crystal  case  method  remark  shortest cell edge in the pseudocubic setting [Å]  intermediate edge length of the pseudocubic cell [Å]  longest cell edge in the pseudocubic setting [Å]
orthorhombic antipolar ZrO₂ (space group No. 61, Pbca) containing lutetium on 6.25% of its cation sites and charge-balancing oxygen vacancies on 1.56% of its O sites  film constrained in plane to the (111) net of the polar phase, biaxially strained by +2%, own lowest-energy orientation, alloy modeled by one Zr₃₀Lu₂O₆₃ SQS  r²SCAN  not checked against measurements  5.107  5.163  5.313